Computed values

first transition state in the aqueous cleavage of the Sn-O bond of Sn(CH3)2(OH)-OSn(OH)2CH3 (a cluster model of a tin-oxo resist) by HCl, 3 further explicit waters, etchant at 1 mol/L, its parts already together, a path on which the metal first binds the new group; at this point: Sn-Cl forms
functional: B3LYP-D4/C-PCM
remark: the vibrations don't confirm a saddle
length of the Sn–O bond to the leaving group: 2.109 Å
absolute value of the imaginary frequency: 26 cm^-1
forming Sn–Cl bond distance: 3.587 Å
angle between the incoming and leaving groups at the reaction center: 57 deg